ordered W0.75Mo0.25O3 (I4mm), at 3 GPa by PBEsol → ΔV/V0 -1.712 %
lanthanum titanium oxide La2Ti2O7 (Fd-3m), cell parameters taken from La2Zr2O7 by PBEsol → average distance from each atom to its closest neighbor 2.121 Å, average nearest-neighbor distance at the 6-coordinate Ti site 2.046 Å
ordered ScGa0.5Al0.5O3 (P-6m2), [1-100] axis strained uniaxially by -0.75% by SevenNet-l3i5 (machine-learned potential) → V/N 10.9 A^3/atom
SnSi9 (R3m) by PET-MAD-S 1.6 (machine-learned potential) → minimum optical phonon frequency ω_min at the Γ point (imaginary modes negative) 56.14 1/cm